DFT results

* trigonal Hf2Zr2Mn6InGa (space group P-3m1): r2SCAN highest magnetic moment on any atom 3.51 μ_B, E(lowest non-FM order) − E(FM) -22 meV per magnetic atom
* Ba4Zn3Fe2Si3O16 (space group P21): r2SCAN highest magnetic moment on any atom 3.50 μ_B, spontaneous magnetization 0.00 T, E(lowest non-FM order) − E(FM) -366 meV per magnetic atom
* tetragonal MgV2Pd2 (space group I4/mmm): PBEsol (remark: the magnetic order is undecided) highest magnetic moment on any atom 0.41 μ_B, spontaneous magnetization 0.16 T, modulus of the electron spin polarization P(EF) 37 %, E(lowest non-FM order) − E(FM) 1 meV per magnetic atom
* MnRe2O6 (space group P-31m): r2SCAN highest magnetic moment on any atom 2.50 μ_B, spontaneous magnetization 0.00 T, modulus of the electron spin polarization P(EF) 0.00 %, E(lowest non-FM order) − E(FM) -21.2 meV per magnetic atom